evGW@r2SCAN predicts that beta-beryllium oxide (-2% biaxial strain in the (110) plane) has a calculated electronic band gap of 11.25 eV. In the lab, unstrained BeO (P63mc) shows a band gap of 10.5 eV.
PBEsol gives Sc2SiO5 in Cmc21 a polycrystalline transverse sound velocity of 4.517 km s⁻¹ and a Debye temperature derived from elastic moduli of 665.7 K.
LDA predicts that orthorhombic AgMg₃Zn₂ in Amm2, No. 38 has a cell volume per atom of 16.5 Å³/atom.
SevenNet-0 (machine-learned potential) predicts that AlNbO4 in Pnc2 (+2.4% uniaxial strain along [100]) (remark: without LO-TO splitting) has an ω_max(Γ) of 821 cm-1.
HSE06 predicts that tetragonal RePt₈ in I4/mmm, No. 139 has a formation enthalpy of -0.07 eV atom⁻¹.
RPA@r2SCAN predicts that trigonal SrOsRuO₆ in P312, No. 149 has a formation enthalpy of -1.50 eV atom⁻¹.
PBEsol gives tetragonal Fr₂SbIBr₄ in I4mm, No. 107 a frequency of the lowest Γ-point optical mode (negative values denote imaginary frequencies) of 23.23 cm-1, a mean electronic dielectric constant ε∞ of 3.674, a long-wavelength index of refraction (isotropic average) of 1.917 and a birefringence (ne − no) of -0.124.
r2SCAN gives tetragonal Cs₂MoOBr₅ in I4mm, No. 107 a formation enthalpy of -1.67 eV atom⁻¹.
HSE06 gives tetragonal Zn₄S₂SeTe in P4̄m2, No. 115 a cell volume per atom of 22.9 Å³/atom.
PET-OMAD-S (machine-learned potential) gives tetragonal Al₂SiS in I4̄2d, No. 122 (remark: without LO-TO splitting) an ω_max(Γ) of 475 cm-1.
r2SCAN+D3(BJ)-ATM gives monoclinic MgLa₂HfO₆ in C2/m, No. 12 (remark: doubtful) a directionally averaged hole effective mass (harmonic mean) of 1.106 m0.
PET-OMat-S (machine-learned potential) gives monoclinic NaGaAs in C2/m, No. 12 (-2% biaxial strain in the (001) plane) an E(ε) − E(0) of 3.725 meV/atom and an average in-plane stress (σxx + σyy)/2 (tensile > 0) of -1.256 GPa.